Computed values

According to HSE06, Mg₂AgGaSe₄ (I-42m, No. 121) has a computed lowest direct band-gap energy E_dir of 2.474 eV and a hole effective mass (harmonic mean over directions) of 0.584 m0. At the HSE06 level, LiNbIrAl (F-43m) shows a computed lowest direct band-gap energy E_dir of 1.519 eV. According to HSE06, the (11-20) BaCuBi surface (P-6m2, No. 187) (6.9 Å film) has a computed lowest direct band-gap energy E_dir of 0.386 eV. According to HSE06, the (110) Ag₂SiAs₂ surface (I-42d, No. 122) (7.2 Å film) has a computed lowest direct band-gap energy E_dir of 1.521 eV.